DFT (LDA) gives monoclinic Sn₅GeN₈ (space group #6) (remark: doubtful: it includes the strain energy of another functional's geometry) an alloy formation enthalpy from the P63/m parent compounds Sn₃N₄ and Ge₃N₄ of 30.93 meV atom⁻¹.
RPBE gives monoclinic Sn₂GeN₄ (space group #11) (remark: doubtful: it includes the strain energy of another functional's geometry) an alloy formation enthalpy from the P63/m parent compounds Sn₃N₄ and Ge₃N₄ of 31.62 meV atom⁻¹.